Compound; Symmetry; Case; Theory; Remark; Result
InAl₃P₄; P-43m, No. 215; vacant aluminum site; HSE06 hybrid DFT; -; "transition level above valence band (+3/+1) 0.64 eV; transition level below conduction band (+3/+1) 1.76 eV; transition level above valence band (+1/-2) 1.35 eV; transition level below conduction band (+1/-2) 1.06 eV; transition level above valence band (-2/-3) 1.61 eV; transition level below conduction band (-2/-3) 0.80 eV"
Mg6TiO8; Fm-3m; Mg vacancy; r²SCAN with HSE06 band edges; -; "transition level above valence band (-1/-2) 1.85 eV; transition level below conduction band (-1/-2) 3.62 eV"
In₂SnO₅; Cmcm, No. 63; oxygen-site chlorine, 8f site, fractional coordinates 0, 0.05, 0.12; HSE06 hybrid DFT; -; "transition level above valence band (+1/0) 2.89 eV; transition level below conduction band (+1/0) 0.03 eV"
spinel zinc rhodium oxide; -; native oxygen interstitial; HSE06 hybrid DFT; further charges may be stable; "transition level above valence band (0/-2) 2.67 eV; transition level below conduction band (0/-2) 0.23 eV"